Computed values

We ran r2SCAN+SOC on an Y dopant on a Ru site in B2 RuAl (space group Pm-3m, no. 221) (1 out of 16) and found that its energy of substitution is 1.66 eV.
We ran PBEsol on a (100)-oriented TlNiO3 surface (space group Pnma, no. 62) (film 8.0 angstroms in thickness) (remark: doubtful) and found that its surface energy σ is 0.98 J m⁻².
When Mo4ReS5Se5 (space group P1, no. 1) is calculated with HSE06+D3(BJ), the density of states within about 0.4 eV of the Fermi energy is 0.259 states/eV per atom, the DOS spin polarization near E_F is 13.01 % and the maximum spin magnetic moment on a single atom is 0.492 Bohr magnetons.
We ran r2SCAN+SOC on a (11-20)-oriented La2RuSi surface (space group R3m, no. 160) (film 10.4 angstroms in thickness) and found that its WF is 3.02 eV.
We ran r2SCAN on a Cl dopant on a F site in Cs3H2F (space group I4/mmm, no. 139) (1 out of 5) and found that its unit-cell edge length a is 4.461 Å, its c-axis length is 18.94 Å, its average distance from the dopant site to its 6 nearest neighbors is 3.387 Å and its atomic volume change ΔΩ/Ω_0 is 4.422 %.
When Ga4SbP3 (space group P63mc, no. 186) is calculated with PET-OMat-S (machine-learned potential), the mixing energy relative to GaP and GaSb in the P63mc structure is 40.16 meV per atom.
When an Al dopant on a Ta site in Ta2O5 (space group Pmmn, no. 59) (with 25% aluminum) is calculated with r2SCAN, the total spin magnetic moment of the cell is 2 Bohr magnetons and the maximum spin magnetic moment on a single atom is 0.969 Bohr magnetons.
We ran PBEsol on FeRuCo4Ga8 (space group P4/mmm, no. 123) (remark: doubtful: two programs disagree under PBEsol) and found that its density of states within about 0.4 eV of the Fermi energy is 0.505 states/eV per atom and its maximum spin magnetic moment on a single atom is 0.340 Bohr magnetons.